Calculated properties

Q: What does HSE06 on r²SCAN geometries give for a Ga atom (bonded to 4 O; 3.11 Å from the defect) at interstitial H (charge +1; as a hydroxyl; nearest metals Ga at 2.5 Å, Ga at 2.6 Å, In at 2.8 Å, Ga at 2.8 Å and Ga at 2.8 Å) in amorphous In-Ga mixed oxide with a molar In-to-Ga ratio of 1:5 (remark: such values missed their lab check; a learned potential made the glass; includes a lasting rearrangement of the glass)?
A: The ⁷¹Ga quadrupolar coupling constant C_Q is -29.5 MHz.